Formula; Space group; Case; Theory; Remark; Result
180° polarization domain wall on the (010) plane of orthorhombic ZrO2 (space group No. 29, Pca2_1); -; with the tetragonal pattern reversed and the polar layers shifted by half a cell, strained across the polar axis by 0% along a and -3% along b; r2SCAN+rVV10; -; "Zr mean bond length (domain interior) 2.149 Å; average bond length of Zr at the domain wall 2.150 Å; mean bond length of Zr at the moving wall's transition state 2.144 Å"
HfSiO4; I41/amd; In on Hf's site; r2SCAN with HSE06 band edges; "a further charge may be stable; this method missed its lab check"; "most positive thermodynamically stable charge state 0.00 e; lower end of the stable charge-state range -1 e"
beta1-NiZn; P4/mmm; r2SCAN structure; GGA-PBEsol; -; vF (Fermi-surface average) 8.02 ×10⁵ m/s
a-Si3N4 slab terminated by NH2 (4.3 nm⁻²) and NH (4.3 nm⁻²); -; inhibitor layer of pinacolborane (bound by HBpin + H* → BC6H12O2* + H2), 1.16 nm² cell; ωB97M-V//r2SCAN+rVV10; "r2SCAN+rVV10 missed its lab check on layers' densities and losses; one patch of a glass that a learned potential made; the slab has a lower form"; "incremental reaction energy per molecule from 0 to 0.9 molecules per nm² -1.27 eV; incremental reaction energy per molecule from 0.9 to 1.7 molecules per nm² -1.29 eV; incremental reaction energy per molecule from 1.7 to 2.6 molecules per nm² -0.95 eV"
gas-phase dissociative ionization e⁻ + MoO(acac)2 → MoO(acac)⁺ + acac + 2 e⁻; -; acac: acetylacetonato; B2GP-PLYP-D3(BJ)//ωB97X-D3(BJ); not checked against measurements; thermochemical threshold Eth(0 K) 10.97 eV
MgF2 surface with (110) orientation; -; ligand transfer F* + SiHCl(CH3)2 → Cl* + SiHF(CH3)2, which hands Cl to a top Mg atom (originally bonded to 5 F), 1.58 nm² cell; r2SCAN+rVV10; -; "zero-point energy contribution to the activation energy from the adsorbed state -0.02 eV; ΔZPE‡ (separated reactants → TS) -0.01 eV; zero-point energy change upon adsorption prior to reaction 0 eV"
AlHMe2 adsorbed on bare CoSi2(111), ending in a Si-Co-Si trilayer; -; coverage 0.91 per nm², intact; r2SCAN+rVV10; at best metastable, as a reacted form is lower in r2SCAN+rVV10; shortest nonbonded H···Si distance between adsorbate H and surface Si 3.27 Å
the gas-phase dissociation GaO(OH)⁻ → GaO + OH⁻; -; -; ωB97M-V//ωB97X-D3(BJ); not checked against measurements; dissociation energy D_0 3.24 eV
elementary step NCHO* + O* → NCO* + OH* on Cu(111); -; -; rev-vdW-DF2; not checked against measurements; ΔE_rxn (species adsorbed separately) -1.01 eV
perovskite SrTiO3:Ca (4 Ca_Sr per 8 f.u.); -; one quasi-random cell, (001) film at +2% biaxial strain, space group Pm; DFT-LDA; "not checked against measurements; for one orientation of the dopants"; computed E_gap 2.2 eV
(2×1)-reconstructed Si(100) surface with each dimer capped by one NH2 and one H and all NH2 on the same side of the row; -; band of the rock of NH2 bonded to Si (3 modes per cell) at the reacting site before the step N-H* + SiMe3(NMe2) → N-SiMe3* + HNMe2, 1.2 nm² cell; r2SCAN+rVV10; -; "harmonic wave number of the lowest-energy mode in the band 850 cm^-1; max. harmonic freq. in the band 864 cm^-1"
c-In2O3; -; Ga_In, S6-symmetric In site, neutral, 1e20 defects/cm³; HSE06 (partly with r2SCAN force constants) + T-matrix and Boltzmann transport; the same calculation in r2SCAN missed its lab check; "relative lowering of the 300 K lattice thermal conductivity 2.4 %; additional thermal resistivity at room temperature 1.9 m K/kW"
dissociation of adsorbed AlI into adsorbed Al and adsorbed I on Al/Ni-terminated NiAl(110); -; -; RPBE//rev-vdW-DF2; this method puts whole depositions too far uphill; ΔE_rxn (species adsorbed separately) 0.87 eV
Mo(110) surface with a 1/2 ML (2×1) oxygen overlayer in threefold sites; -; Ti atom (bonded to 4 Cl, and to 2 O of the surface) of intact adsorbed TiCl4, coverage 0.89 per nm²; PBEsol ΔSCF on r2SCAN+rVV10 geometries; "its lab check passed, but had no case like this; partly dissociated, with a bond stretched by over 18%; its calibration, in a metal, may not carry over; at best metastable, as a reacted form is lower; less sure for a transition metal in a compound"; binding energy Eb of the titanium 2p3/2 level with respect to the Fermi energy after calibration to one experimental line 455.66 eV
gas-phase silylation Mo((CH3)3CN)2(N(CH3)2)2 + Si2H6 → Mo((CH3)3CN)2(N(CH3)2)(SiH3) + SiH3N(CH3)2; -; -; PW6B95-D3(BJ)//ωB97X-D3(BJ); not checked against measurements; enthalpy change of the reaction at 298 K -20.8 kJ mol⁻¹
gaseous BMeEt; -; name: ethyl(methyl)boron; binary-encounter-Bethe (BEB) theory on Hartree-Fock orbitals with an ωB97M-V threshold; not checked against measurements; "total EI cross section (50 eV) 10.2 Å²; total EI cross section (70 eV) 10.8 Å²; total EI cross section (100 eV) 10.4 Å²; total EI cross section (200 eV) 8.07 Å²; total EI cross section (500 eV) 4.66 Å²; total EI cross section (1000 eV) 2.81 Å²"
single Li atom on freestanding monolayer 1H-MoS2 with a top-and-bottom S pair both substituted by O; -; -; r2SCAN+rVV10; "not checked against measurements; assumes that the spin changes freely"; trans-sheet penetration energy barrier measured from the as-landed position 5.42 eV
the reaction Al(C2H5)(Cp)* → Al(Cp)* + C2H5* on Al-terminated θ-CuAl2(001); -; -; harmonic transition-state theory on r2SCAN+rVV10//rev-vdW-DF2; "the same calculation in rev-vdW-DF2 missed its lab check on barriers; a bond is so stretched that an adsorbate may be little more than its pieces; the path may not begin at the reactant's pose"; "200 °C forward rate constant, log10(k/s⁻¹) 8.8; 300 °C forward rate constant, log10(k/s⁻¹) 9.4; 400 °C forward rate constant, log10(k/s⁻¹) 9.8"
gas-phase abstraction Ir(acac)(cod) + H → Ir(cyclo[CH2CH2CHCHCH2CHCHCH])(acac) + H2; -; acac: acetylacetonate, cod: 1,5-cyclooctadiene; transition-state theory with Eckart tunneling on r2SCAN-D4//ωB97X-D3(BJ); not checked against measurements; "log10 k at 100 °C (high-pressure limit, k in cm³ molecule⁻¹ s⁻¹) -9.2; log10 k at 200 °C (high-pressure limit, k in cm³ molecule⁻¹ s⁻¹) -9.4; log10 k at 300 °C (high-pressure limit, k in cm³ molecule⁻¹ s⁻¹) -9.5; log10 k at 400 °C (high-pressure limit, k in cm³ molecule⁻¹ s⁻¹) -9.6"
Co solute at the Rh Σ5(310)[001] STGB (fcc); -; substituting for Rh, 4.38 solute atoms per nm²; r2SCAN + Landauer transport; "this method missed its lab check on pure metals' clean boundaries; the solute changed the boundary's structure; the functionals differ widely on the added resistance; what a magnetic solute adds depends strongly on the functional; may not be converged"; "specific resistance for spin-up electrons 1.12 fΩ m²; spin-down specific resistance 1.09 fΩ m²"
the gas-phase reaction Li(NEtMe) → LiH + MeN=CHMe; -; -; transition-state theory on PBE0-D3(BJ); "not checked against measurements; the saddle lies below the separated products"; "log10 of the high-pressure-limit rate constant in s⁻¹ at 200 °C 1.5; log10 of the high-pressure-limit rate constant in s⁻¹ at 300 °C 4.3; log10 of the high-pressure-limit rate constant in s⁻¹ at 400 °C 6.2"
R3m InGaZnO4 with Zr substituted for 6.25% of the Ga atoms (7.7×10²⁰ cm⁻³); -; crystal with Ga and Zn in separate layers, periodic array of neutral dopants, at the undoped r2SCAN lattice, no spin-orbit coupling; r²SCAN; not checked against measurements; "Fermi velocity relative to that of the undoped band, corrected for supercell zone folding 0.98; spectral weight of the unfolded band at the Fermi surface 98 %; Zr-projected weight of the band at EF 0.4 %; host band weight on the substitution site before doping (at the Fermi surface) 1.0 %"
an isolated pair of neutral Hg and Bi atoms; -; lowest electronic state found, spin-unrestricted; scalar-relativistic r2SCAN; -; "expectation value of the S² operator with the atoms 1.6 Å apart 0.75; expectation value of the S² operator with the atoms 1.8 Å apart 0.75; expectation value of the S² operator with the atoms 2 Å apart 0.75; expectation value of the S² operator with the atoms 2.2 Å apart 0.76; expectation value of the S² operator with the atoms 2.4 Å apart 3.76; expectation value of the S² operator with the atoms 2.6 Å apart 3.77"
corundum (Al2O3); -; Li_i, charge +1, no free-carrier scattering, 1e20 defects/cm³, averaged over directions; r2SCAN + T-matrix and Boltzmann transport; "this method missed its lab check on dopants that give free carriers; the defect's scattering is probably a little low"; "200 K lattice thermal conductivity 68.2 W/(m·K); 400 K lattice thermal conductivity 25.4 W/(m·K); 600 K lattice thermal conductivity 16.4 W/(m·K)"